Computed values

TlFeCl6 in R-3; r2SCAN; volumetric mass density: 4.122 g/cc; avg. NN distance rNN: 2.416 Å; lattice constant a: 6.223 Å; lattice parameter c: 17.04 Å; Cl-site bond length averaged over the 2 nearest neighbours: 2.508 Å
CoFe7B4 in Amm2; PBEsol; volumetric mass density: 7.954 g/cc; avg. NN distance rNN: 2.102 Å; lattice constant a: 7.026 Å; unit-cell edge length b: 4.153 Å; lattice parameter c: 7.056 Å; Fe-site bond length averaged over the 15 nearest neighbours: 2.450 Å
Cd3MgSSe3 in P3m1, No. 156; PBEsol; volumetric mass density: 4.883 g/cc; avg. NN distance rNN: 2.577 Å; lattice constant a: 4.237 Å; lattice parameter c: 13.79 Å; Mg-site bond length averaged over the 4 nearest neighbours: 2.535 Å
Hg2Pb2SSe3 in P3m1, No. 156; HSE06; volumetric mass density: 6.763 g/cc; avg. NN distance rNN: 2.737 Å; lattice constant a: 4.391 Å; lattice parameter c: 15.95 Å; Hg-site bond length averaged over the 4 nearest neighbours: 2.674 Å
MnAl6Pb2 in P-62m; r2SCAN; volumetric mass density: 5.886 g/cc; avg. NN distance rNN: 2.561 Å; lattice constant a: 7.351 Å; lattice parameter c: 3.805 Å; Pb-site bond length averaged over the 9 nearest neighbours: 3.065 Å
Co3PdSe4S4 in C2/m, No. 12; r2SCAN+rVV10; volumetric mass density: 5.952 g/cc; avg. NN distance rNN: 2.288 Å; lattice constant a: 9.696 Å; unit-cell edge length b: 6.966 Å; lattice parameter c: 7.602 Å; lattice angle β of the conventional cell: 127.8 deg
Zr3VGa2C2 in P-3m1, No. 164; r2SCAN; volumetric mass density: 6.450 g/cc; avg. NN distance rNN: 2.382 Å; lattice constant a: 3.246 Å; lattice parameter c: 27.55 Å; V-site bond length averaged over the 3 nearest neighbours: 2.113 Å
C6H3Br3 in C2/c, No. 15; HSE06+D3; volumetric mass density: 2.556 g/cc; avg. NN distance rNN: 1.357 Å; lattice constant a: 10.34 Å; unit-cell edge length b: 11.26 Å; lattice parameter c: 7.806 Å; lattice angle β of the conventional cell: 115.9 deg
FrLi3S2 in P-3m1, No. 164; PBEsol; volumetric mass density: 2.665 g/cc; avg. NN distance rNN: 2.492 Å; lattice constant a: 5.869 Å; lattice parameter c: 6.433 Å; Li-site bond length averaged over the 2 nearest neighbours: 2.226 Å
CuCdGaS3 in Cm, No. 8, P1 ordered phase, 57% dissimilar pairs; HSE06; volumetric mass density: 4.501 g/cc; avg. NN distance rNN: 2.324 Å; lattice constant a: 6.792 Å; unit-cell edge length b: 11.67 Å; lattice parameter c: 6.809 Å; lattice angle β of the conventional cell: 110.8 deg
ZrFeCoIn in F-43m, No. 216; PBEsol; volumetric mass density: 9.069 g/cc; avg. NN distance rNN: 2.672 Å; lattice constant a: 6.171 Å; Zr-site bond length averaged over the 8 nearest neighbours: 2.672 Å
YAg in Cmcm; PBEsol; volumetric mass density: 6.890 g/cc; avg. NN distance rNN: 2.978 Å; lattice constant a: 3.683 Å; unit-cell edge length b: 10.87 Å; lattice parameter c: 4.739 Å; Ag-site bond length averaged over the 9 nearest neighbours: 3.028 Å
PtNi4In in P-6m2; PBEsol; volumetric mass density: 11.75 g/cc; avg. NN distance rNN: 2.424 Å; lattice constant a: 4.196 Å; lattice parameter c: 5.048 Å; Pt-site bond length averaged over the 11 nearest neighbours: 2.598 Å
MoRu in P-3m1, No. 164; r2SCAN; volumetric mass density: 11.13 g/cc; avg. NN distance rNN: 2.678 Å; lattice constant a: 2.730 Å; lattice parameter c: 18.21 Å; Mo-site bond length averaged over the 12 nearest neighbours: 2.805 Å
Hg2Cd2S2TeSe in Cm, Cm order; r2SCAN; volumetric mass density: 6.434 g/cc; avg. NN distance rNN: 2.606 Å; lattice constant a: 7.525 Å; unit-cell edge length b: 12.99 Å; lattice parameter c: 14.42 Å; lattice angle β of the conventional cell: 99.91 deg
Hf3Br2Cl4 in P3m1, No. 156; HSE06+D3; volumetric mass density: 6.894 g/cc; avg. NN distance rNN: 2.607 Å; lattice constant a: 3.355 Å; Hf-site bond length averaged over the 6 nearest neighbours: 2.607 Å
Be2PbS3 in P-3m1; r2SCAN; volumetric mass density: 5.413 g/cc; avg. NN distance rNN: 2.440 Å; lattice constant a: 3.495 Å; lattice parameter c: 9.318 Å; Be-site bond length averaged over the 6 nearest neighbours: 2.378 Å
NbPt5Pd2 in I4/mmm; r2SCAN; volumetric mass density: 17.21 g/cc; avg. NN distance rNN: 2.762 Å; lattice constant a: 3.973 Å; lattice parameter c: 15.66 Å; Pd-site bond length averaged over the 12 nearest neighbours: 2.821 Å
Ba3ScRu2O9 in P-3m1; r2SCAN; volumetric mass density: 6.684 g/cc; avg. NN distance rNN: 2.156 Å; lattice constant a: 5.724 Å; lattice parameter c: 7.031 Å; Ru-site bond length averaged over the 6 nearest neighbours: 1.987 Å
GeSc2S2Te2 in Pmm2, No. 25; r2SCAN; volumetric mass density: 4.510 g/cc; avg. NN distance rNN: 2.582 Å; lattice constant a: 5.602 Å; unit-cell edge length b: 5.691 Å; lattice parameter c: 11.13 Å; average distance from the Sc site to its first coordination shell: 2.793 Å
Mg6STe5 in P3m1, No. 156; r2SCAN; volumetric mass density: 3.561 g/cc; avg. NN distance rNN: 2.699 Å; lattice constant a: 4.482 Å; lattice parameter c: 21.87 Å; Mg-site bond length averaged over the 4 nearest neighbours: 2.745 Å
Ca3SiO5 in I4/mcm; HSE06; volumetric mass density: 3.427 g/cc; avg. NN distance rNN: 1.967 Å; lattice constant a: 6.493 Å; lattice parameter c: 10.50 Å; average distance from the Ca site to its first coordination shell: 2.573 Å; vs expt.: Ca3SiO5 (phase not stated): density = 3.13 g/cm³
InAlO2 in Cm; HSE06; volumetric mass density: 3.871 g/cc; avg. NN distance rNN: 1.888 Å; lattice constant a: 5.051 Å; unit-cell edge length b: 13.53 Å; lattice parameter c: 5.032 Å; lattice angle β of the conventional cell: 119.8 deg
Li2CrBr5 in Cm; PBEsol; volumetric mass density: 3.725 g/cc; avg. NN distance rNN: 2.504 Å; lattice constant a: 10.27 Å; unit-cell edge length b: 8.993 Å; lattice parameter c: 10.29 Å; lattice angle β of the conventional cell: 119.1 deg
Hf4Se5S3 in Pm, Pm order with 50% unlike pairs; HSE06+D3; volumetric mass density: 6.701 g/cc; avg. NN distance rNN: 2.585 Å; lattice constant a: 6.390 Å; unit-cell edge length b: 3.690 Å; lattice parameter c: 12.88 Å; lattice angle β of the conventional cell: 100.4 deg
RhCo2Fe9 in P4/mmm, No. 123; PBEsol; volumetric mass density: 9.838 g/cc; avg. NN distance rNN: 2.405 Å; lattice constant a: 3.442 Å; lattice parameter c: 10.30 Å; Fe-site bond length averaged over the 12 nearest neighbours: 2.432 Å
Cu2ZnGeS4 in Ama2, No. 40; PBEsol; volumetric mass density: 4.483 g/cc; avg. NN distance rNN: 2.260 Å; lattice constant a: 7.462 Å; unit-cell edge length b: 7.452 Å; lattice parameter c: 10.48 Å; vs expt.: Cu2ZnGeS4 (orthorhombic, Pmn21): density = 4.35 g/cm³
PbSn4Te5 in C2/m, No. 12; r2SCAN; volumetric mass density: 6.671 g/cc; avg. NN distance rNN: 3.183 Å; lattice constant a: 15.03 Å; unit-cell edge length b: 4.528 Å; lattice parameter c: 11.10 Å; lattice angle β of the conventional cell: 119.5 deg
MgTiCl6 in R-3, No. 148; HSE06; volumetric mass density: 2.581 g/cc; avg. NN distance rNN: 2.360 Å; lattice constant a: 6.181 Å; lattice parameter c: 16.62 Å; Mg-site bond length averaged over the 6 nearest neighbours: 2.518 Å
Ni in Pm-3n, No. 223; r2SCAN; volumetric mass density: 9.070 g/cc; avg. NN distance rNN: 2.272 Å; lattice constant a: 4.413 Å; average distance from the Ni site to its first coordination shell: 2.543 Å; vs expt.: Ni (cubic, Fm-3m): density = 8.9 g/cm³ (293 K)
Lu4Co2NiZn in R-3m, No. 166; r2SCAN; volumetric mass density: 10.93 g/cc; avg. NN distance rNN: 2.807 Å; lattice constant a: 4.656 Å; lattice parameter c: 22.86 Å; Lu-site bond length averaged over the 14 nearest neighbours: 3.043 Å
SrCaB4C4 in P4/nbm, No. 125; HSE06; volumetric mass density: 3.244 g/cc; avg. NN distance rNN: 1.786 Å; lattice constant a: 5.361 Å; lattice parameter c: 7.798 Å